Computed values

HSE06 ΔSCF on r2SCAN+rVV10 geometries run on OH-terminated α-cristobalite SiO2(101) bearing 4.9 single Si–OH groups per square nanometer, surface O atom (bonded to Si, and to Hf of the adsorbate; 0.2 Å above the adsorbate-free surface's top heavy atom) beside the adsorbed product of the step O-H* + Hf(MeCp)2Me(OMe) → O-Hf(MeCp)2Me* + MeOH, θ = 0.61 nm⁻² (remark: its lab check passed, but had no case like this; the product may have lower forms) finished: O 1s core-level binding energy (CLBE, from the surface's pre-adsorption vacuum level, aligned to one measured peak) = 536.38 eV, ΔBE(O 1s) vs. the substrate peak = -1.57 eV
r2SCAN ΔSCF on r2SCAN+rVV10 geometries run on hydroxylated monoclinic HfO2(-111), with 2.3 terminal OH and 2.3 bridging OH per nm², surface O atom (bonded to 3 Hf, and to Si of the adsorbate; 1.1 Å below the adsorbate-free surface's top heavy atom) beside the adsorbed product of the step O-H* + SiCl4 → O-SiCl3* + HCl, coverage 0.76 per nm² (remark: its lab check passed, but had no case like this; the product may have lower forms) finished: O 1s core-level binding energy (CLBE, from the surface's pre-adsorption vacuum level, aligned to one measured peak) = 535.68 eV, ΔBE(O 1s) vs. the substrate peak = 0.48 eV, initial-state contribution to the O 1s core-level shift relative to the substrate peak = 0.21 eV, final-state contribution to the O 1s core-level shift relative to the substrate peak = 0.27 eV
LAK ΔSCF on r2SCAN geometries run on amorphous HfO2 film with TiN(001) top and bottom electrodes, O atom (bonded to 3 Hf at 2.12 to 2.42 Å and 1 Ti at 2.14 Å; 2.5 Å from the defect's centre; 2.2 Å into the amorphous HfO2 from the electrode's outer plane) at an O vacancy (4.3 Å into the amorphous HfO2 from the electrode's outer plane) in a stack (remark: atoms' shifts narrowly missed their lab check; one small model of the interface; the stack has a lower, rebuilt form; the oxide's binding energies are probably too high) finished: E_B(O 1s) relative to E_F, calibrated to one measured peak = 531.00 eV
PBEsol ΔSCF on r2SCAN+rVV10 geometries run on pristine α-Al2O3(0001), surface O atom (bonded to 3 Al, and to Si of the adsorbate; level with the adsorbate-free surface's top heavy atom) beside reacted SiH3Cl (split into SiH3 (on O) and Cl (on Al)), θ = 0.73 nm⁻² (remark: its lab check passed, but had no case like this; other products may be lower) finished: O 1s core-level binding energy (CLBE, from the surface's pre-adsorption vacuum level, aligned to one measured peak) = 537.31 eV, ΔBE(O 1s) vs. the substrate peak = 1.85 eV
r2SCAN ΔSCF on r2SCAN+rVV10 geometries run on bare Ru(0001), O atom (in C8H10O2Ru; bonded to C, and to Ru of the surface; one of 2 alike) of the adsorbed product of the step Ru(dmbd)(CO)3 → Ru(dmbd)(CO)2* + CO* (dmbd = 2,3-dimethylbutadiene), coverage 0.99 per nm² (remark: its lab check passed, but had no case like this; the product may have lower forms) finished: E_B(O 1s) (E_F = 0, calibrated to one experimental line) = 530.69 eV
r2SCAN ΔSCF on r2SCAN+rVV10 geometries run on bare a-InGaZnO4 surface, O atom (bonded to C, and to Ga of the surface) of intact adsorbed CO2, θ = 0.86 nm⁻² (remark: its lab check passed, but had no case like this; one small patch, and a learned potential made the glass; a bond of the surface opens) finished: O 1s core-level binding energy (CLBE, from the surface's pre-adsorption vacuum level, aligned to one measured peak) = 538.03 eV, ΔBE(O 1s) vs. the substrate peak = 2.00 eV, initial-state contribution to the O 1s core-level shift relative to the substrate peak = 0.70 eV, final-state contribution to the O 1s core-level shift relative to the substrate peak = 1.30 eV